Calculated properties

Calculations on MgAu5Zn (space group P4/mmm) with r²SCAN yield a R at λ = 450 nm of 59 %, a R at λ = 550 nm of 82 %, a R at λ = 633 nm of 87 % and a R at λ = 650 nm of 87 %.

Calculations on trigonal Ta<sub>2</sub>VO<sub>6</sub> (space group P-31m) with r2SCAN+U yield an incompressibility of 141 GPa.

With r²SCAN, we obtain for Pd5Ag4 (space group I4/mmm) a d<sub>NN</sub>(Pd–Pd) of 2.75 Å and a nearest-neighbour bond length d(Pd–Ag) of 2.81 Å.

With r²SCAN, we obtain for Rh3Cu5 (space group Cmmm) a ⟨V<sub>Bader</sub>⟩(Rh) of 15.1 Å3 and a ⟨V<sub>Bader</sub>⟩(Cu) of 11.0 Å3.

Calculations on rhombohedral La<sub>8</sub>SiP<sub>3</sub>Cl<sub>4</sub> (space group R-3m) with r2SCAN+rVV10 yield a mean Bader effective charge Q<sub>B</sub> of La of 1.47 e, a mean Bader effective charge Q<sub>B</sub> of Si of -2.00 e, a mean Bader effective charge Q<sub>B</sub> of P of -1.94 e and a mean Bader effective charge Q<sub>B</sub> of Cl of -0.97 e.

Calculations on rhombohedral Na<sub>2</sub>NbI<sub>6</sub> (space group R-3) with HSE06 yield a magnitude of the largest Nb magnetic moment within atomic spheres of 0.79 Bohr magnetons.

With r2SCAN+rVV10, we obtain for AgPS4 (space group P-1) a ⟨V<sub>Bader</sub>⟩(Ag) of 21.5 Å3, a ⟨V<sub>Bader</sub>⟩(P) of 10.1 Å3 and a ⟨V<sub>Bader</sub>⟩(S) of 29.9 Å3.

Calculations on Nb10Ge6B (space group P-31m) with r²SCAN yield a niobium 4d density of states at the Fermi energy per eV per niobium atom of 0.60, a germanium 4s density of states at the Fermi energy per eV per germanium atom of 0.007, a germanium 4p density of states at the Fermi energy per eV per germanium atom of 0.085 and a boron 2p density of states at the Fermi energy per eV per boron atom of 0.050.